First-principles data

| Formula | Space group | System | Theory | Remark | Result |
|---|---|---|---|---|---|
| α-quartz silicon dioxide | P3_221 | interstitial platinum, net spin 0 μB at charge 0 and 1 μB at charge -1 | HSE | one charge is never the lowest (negative U); one vibration describes it poorly; from an extrapolated curve; such values missed their lab check | HR factor, q = -1, starting at the q = 0 geometry 160 |
| monoclinic hafnium dioxide | P2_1/c | interstitial nitrogen, net spin 0 μB at charge +1 and 1 μB at charge 0, in a metastable form at charge 0 | r²SCAN | one vibration describes it poorly; such values missed their lab check | HR factor, q = +1, starting at the q = 0 geometry 34; effective mode energy in charge state +1, one-dimensional +1/0 configuration coordinate 41 meV; effective mode energy in charge state 0, one-dimensional +1/0 configuration coordinate 31 meV |
| β-silicon nitride | P6_3/m | interstitial carbon, net spin 1 μB at charge -1 and 0 μB at charge -2, in a metastable form at charge -2 | r²SCAN | one vibration describes it poorly; such values missed their lab check | HR factor, q = -1, starting at the q = -2 geometry 36; effective mode energy in charge state -1, one-dimensional -1/-2 configuration coordinate 42 meV; HR factor, q = -2, starting at the q = -1 geometry 26; effective mode energy in charge state -2, one-dimensional -1/-2 configuration coordinate 28 meV; emission bandwidth at 0 K for electron capture by a center of charge -1 0.43 eV; FWHM at 0 K of the luminescence from hole capture by a centre of charge -2 0.52 eV |